Simulation summary

At the PBEsol level, the (100) surface of InPO4 (I-4) (5.2 Å film) shows a CBM depth below vacuum of 5.13 eV.
According to HISS, the (11-20) ZrPd2O6 surface (P-31m) (7.6-Å-thick slab) has a CBM depth below vacuum of 6.02 eV.